{"compound": "Al/Ta co-doped tetragonal HfO₂ (P42/nmc) with 3.12% Al and 3.12% Ta on the cation sites", "system": "unstressed, disorder represented by a single Hf₃₀AlTaO₆₄ quasirandom cell", "method": "GGA-PBEsol", "remark": "not checked against measurements; the tetragonal cell is distorted, and is tetragonal only on average", "smallest pseudocubic lattice constant [angstrom]": 5.044, "intermediate axis length of the pseudocubic unit cell [angstrom]": 5.076, "longest pseudocubic axis [angstrom]": 5.211}
{"compound": "monoclinic (P21/c) ZrO2 with Ga on 12.5% of the cation sites and compensating vacancies on 3.12% of the O sites", "system": "clamped to the polar phase's (001) plane at +2% biaxial strain, in its own lowest orientation, one quasi-random Zr28Ga4O62 cell", "method": "r2SCAN+rVV10", "remark": "not checked against measurements", "smallest pseudocubic lattice constant [angstrom]": 5.088, "intermediate axis length of the pseudocubic unit cell [angstrom]": 5.144, "longest pseudocubic axis [angstrom]": 5.367}
{"compound": "monoclinic (P21/c) ZrO2 with Zn on 3.12% of the cation sites and W on 3.12% of the cation sites", "system": "stress-free, one quasi-random Zr30ZnWO64 cell", "method": "HSE", "remark": "not checked against measurements", "smallest pseudocubic lattice constant [angstrom]": 5.142, "intermediate axis length of the pseudocubic unit cell [angstrom]": 5.183, "longest pseudocubic axis [angstrom]": 5.322}
{"compound": "antipolar orthorhombic (Pbca) Hf₀.₅Zr₀.₅O₂ doped with 6.25 cat.% Gd, charge-compensated by oxygen vacancies on 1.56% of the O sites", "system": "on a (001) polar-phase template at -3% epitaxial strain, in its own energetically favored orientation, one Hf₁₅Zr₁₅Gd₂O₆₃ quasirandom configuration", "method": "DFT-LDA", "remark": "not checked against measurements", "smallest pseudocubic lattice constant [angstrom]": 4.865, "intermediate axis length of the pseudocubic unit cell [angstrom]": 5.056, "longest pseudocubic axis [angstrom]": 5.260}
{"compound": "ZrO₂ with the monoclinic P21/c structure, Zn acceptors on 3.12% of the cation sublattice, O-site vacancies (1.56%) providing charge compensation", "system": "unstressed, disorder represented by a single Zr₃₁ZnO₆₃ quasirandom cell", "method": "r2SCAN+rVV10", "remark": "not checked against measurements", "smallest pseudocubic lattice constant [angstrom]": 5.135, "intermediate axis length of the pseudocubic unit cell [angstrom]": 5.218, "longest pseudocubic axis [angstrom]": 5.298}
{"compound": "antipolar orthorhombic (Pbca) HfO2 with Ba on 3.12% of the cation sites and compensating vacancies on 1.56% of the O sites", "system": "clamped to the polar phase's (001) plane at -1% biaxial strain, in its own lowest orientation, one quasi-random Hf31BaO63 cell", "method": "r2SCAN+rVV10", "remark": "not checked against measurements", "smallest pseudocubic lattice constant [angstrom]": 4.969, "intermediate axis length of the pseudocubic unit cell [angstrom]": 5.103, "longest pseudocubic axis [angstrom]": 5.200}
{"compound": "t-Hf₀.₅Zr₀.₅O₂ (space group P42/nmc) co-doped with 12.5% Al and 6.25% Ge on cation sites plus 3.12% compensating V_O per O site", "system": "unstressed, disorder represented by a single Hf₁₃Zr₁₃Al₄Ge₂O₆₂ quasirandom cell", "method": "GGA-PBEsol", "remark": "not checked against measurements; the tetragonal cell is distorted, and is tetragonal only on average", "smallest pseudocubic lattice constant [angstrom]": 5.016, "intermediate axis length of the pseudocubic unit cell [angstrom]": 5.020, "longest pseudocubic axis [angstrom]": 5.169}
{"compound": "monoclinic (P21/c) Hf0.5Zr0.5O2 with Sc on 6.25% of the cation sites and compensating vacancies on 1.56% of the O sites", "system": "clamped to the polar phase's (001) plane at -2% biaxial strain, in its own lowest orientation, one quasi-random Hf15Zr15Sc2O63 cell", "method": "r2SCAN+rVV10", "remark": "not checked against measurements", "smallest pseudocubic lattice constant [angstrom]": 4.939, "intermediate axis length of the pseudocubic unit cell [angstrom]": 5.136, "longest pseudocubic axis [angstrom]": 5.355}
{"compound": "t-HfO₂ (space group P42/nmc) co-doped with 6.25% Gd and 3.12% Si on cation sites plus 1.56% compensating V_O per O site", "system": "unstressed, disorder represented by a single Hf₂₉Gd₂SiO₆₃ quasirandom cell", "method": "r2SCAN+rVV10", "remark": "not checked against measurements; the tetragonal cell is distorted, and is tetragonal only on average", "smallest pseudocubic lattice constant [angstrom]": 5.075, "intermediate axis length of the pseudocubic unit cell [angstrom]": 5.108, "longest pseudocubic axis [angstrom]": 5.162}
{"compound": "ZrO₂ (Pca2₁)", "system": "on a (001) polar-phase template at 0% epitaxial strain, each phase in its own minimum-energy orientation", "method": "r2SCAN+rVV10", "remark": "not checked against measurements", "smallest pseudocubic lattice constant [angstrom]": 5.061, "intermediate axis length of the pseudocubic unit cell [angstrom]": 5.083, "longest pseudocubic axis [angstrom]": 5.271}
{"compound": "antipolar orthorhombic Pbca Hf₀.₅Zr₀.₅O₂ with a silicon cation fraction of 3.12%", "system": "unstressed, disorder represented by a single Zr₁₆Hf₁₅SiO₆₄ quasirandom cell", "method": "r2SCAN+rVV10", "remark": "not checked against measurements", "smallest pseudocubic lattice constant [angstrom]": 5.002, "intermediate axis length of the pseudocubic unit cell [angstrom]": 5.065, "longest pseudocubic axis [angstrom]": 5.223}
{"compound": "monoclinic (P21/c) HfO2 with Sc on 6.25% of the cation sites and W on 3.12% of the cation sites", "system": "stress-free, one quasi-random Hf29Sc2WO64 cell", "method": "r2SCAN+rVV10", "remark": "not checked against measurements", "smallest pseudocubic lattice constant [angstrom]": 5.083, "intermediate axis length of the pseudocubic unit cell [angstrom]": 5.175, "longest pseudocubic axis [angstrom]": 5.255}
{"compound": "Gd-doped tetragonal (P42/nmc) ZrO₂ with Gd on 6.25% of cation sites and compensating vacancies on 1.56% of O sites", "system": "on a (111) polar-phase template at 0% epitaxial strain, in its own energetically favored orientation, one Zr₃₀Gd₂O₆₃ quasirandom configuration", "method": "DFT-LDA", "remark": "not checked against measurements", "smallest pseudocubic lattice constant [angstrom]": 5.050, "intermediate axis length of the pseudocubic unit cell [angstrom]": 5.065, "longest pseudocubic axis [angstrom]": 5.127}
{"compound": "P21/c-Hf₀.₅Zr₀.₅O₂", "system": "on a (001) polar-phase template at -2% epitaxial strain, in its own energetically favored orientation, one Hf₁₆Zr₁₆O₆₄ quasirandom configuration", "method": "r2SCAN+rVV10", "remark": "not checked against measurements", "smallest pseudocubic lattice constant [angstrom]": 4.939, "intermediate axis length of the pseudocubic unit cell [angstrom]": 5.145, "longest pseudocubic axis [angstrom]": 5.346}
{"compound": "Pbca-phase HfO₂:W (W on 6.25% of cation sites) with compensating cation vacancies on 3.12% of cation sites", "system": "unstressed, disorder represented by a single Hf₂₉W₂O₆₄ quasirandom cell", "method": "r²SCAN", "remark": "not checked against measurements", "smallest pseudocubic lattice constant [angstrom]": 4.990, "intermediate axis length of the pseudocubic unit cell [angstrom]": 5.056, "longest pseudocubic axis [angstrom]": 5.216}
{"compound": "t-ZrO₂ (space group P42/nmc) co-doped with 12.5% Gd and 6.25% Ti on cation sites plus 3.12% compensating V_O per O site", "system": "unstressed, disorder represented by a single Zr₂₆Gd₄Ti₂O₆₂ quasirandom cell", "method": "r²SCAN", "remark": "not checked against measurements", "smallest pseudocubic lattice constant [angstrom]": 5.120, "intermediate axis length of the pseudocubic unit cell [angstrom]": 5.148, "longest pseudocubic axis [angstrom]": 5.186}
{"compound": "monoclinic (P21/c) HfO2 with In on 6.25% of the cation sites and compensating vacancies on 1.56% of the O sites", "system": "clamped to the polar phase's (001) plane at -2% biaxial strain, in its own lowest orientation, one quasi-random Hf30In2O63 cell", "method": "DFT-LDA", "remark": "not checked against measurements", "smallest pseudocubic lattice constant [angstrom]": 4.888, "intermediate axis length of the pseudocubic unit cell [angstrom]": 5.080, "longest pseudocubic axis [angstrom]": 5.310}
{"compound": "tetragonal (P42/nmc) ZrO2 with N on 1.56% of the anion sites and F on 1.56% of the anion sites", "system": "Zr₃₂O₆₂NF cell at its equilibrium lattice parameters", "method": "r²SCAN", "remark": "not checked against measurements", "smallest pseudocubic lattice constant [angstrom]": 5.098, "intermediate axis length of the pseudocubic unit cell [angstrom]": 5.098, "longest pseudocubic axis [angstrom]": 5.229}
{"compound": "antipolar orthorhombic Pbca HfO₂ with a silicon cation fraction of 6.25%", "system": "on a (111) polar-phase template at +3% epitaxial strain, in its own energetically favored orientation, one Hf₃₀Si₂O₆₄ quasirandom configuration", "method": "r²SCAN", "remark": "not checked against measurements", "smallest pseudocubic lattice constant [angstrom]": 5.077, "intermediate axis length of the pseudocubic unit cell [angstrom]": 5.111, "longest pseudocubic axis [angstrom]": 5.271}
{"compound": "(Al, V) co-doped monoclinic HfO₂ (P21/c) with 3.12% Al and 3.12% V on the cation sites", "system": "unstressed, disorder represented by a single Hf₃₀AlVO₆₄ quasirandom cell", "method": "HSE", "remark": "not checked against measurements", "smallest pseudocubic lattice constant [angstrom]": 5.112, "intermediate axis length of the pseudocubic unit cell [angstrom]": 5.127, "longest pseudocubic axis [angstrom]": 5.318}
{"compound": "monoclinic (P21/c) Hf0.5Zr0.5O2 with Al on 6.25% of the cation sites and Ta on 6.25% of the cation sites", "system": "clamped to the polar phase's (001) plane at +2% biaxial strain, in its own lowest orientation, one quasi-random Hf14Zr14Al2Ta2O64 cell", "method": "DFT-LDA", "remark": "not checked against measurements", "smallest pseudocubic lattice constant [angstrom]": 5.050, "intermediate axis length of the pseudocubic unit cell [angstrom]": 5.058, "longest pseudocubic axis [angstrom]": 5.297}
{"compound": "vacancy-compensated Ca-doped Pca2₁ ZrO₂, Ca on 3.12% of cation sites and vacancies on 1.56% of O sites", "system": "on a (111) polar-phase template at -3% epitaxial strain, in its own energetically favored orientation, one Zr₃₁CaO₆₃ quasirandom configuration", "method": "GGA-PBEsol", "remark": "not checked against measurements", "smallest pseudocubic lattice constant [angstrom]": 5.020, "intermediate axis length of the pseudocubic unit cell [angstrom]": 5.041, "longest pseudocubic axis [angstrom]": 5.193}
{"compound": "P21/c-phase ZrO₂ with an uncompensated oxygen-vacancy concentration of 1.56% of oxygen sites", "system": "coherent with the polar phase's (001) plane at 0% biaxial strain, in its own energetically preferred orientation, Zr₃₂O₆₃ simulation cell", "method": "DFT-LDA", "remark": "not checked against measurements", "smallest pseudocubic lattice constant [angstrom]": 5.016, "intermediate axis length of the pseudocubic unit cell [angstrom]": 5.213, "longest pseudocubic axis [angstrom]": 5.223}
{"compound": "HfO₂ with the monoclinic P21/c structure, Sc acceptors on 6.25% of the cation sublattice, O-site vacancies (1.56%) providing charge compensation", "system": "on a (111) polar-phase template at +2% epitaxial strain, in its own energetically favored orientation, one Hf₃₀Sc₂O₆₃ quasirandom configuration", "method": "DFT-LDA", "remark": "not checked against measurements", "smallest pseudocubic lattice constant [angstrom]": 4.889, "intermediate axis length of the pseudocubic unit cell [angstrom]": 5.047, "longest pseudocubic axis [angstrom]": 5.254}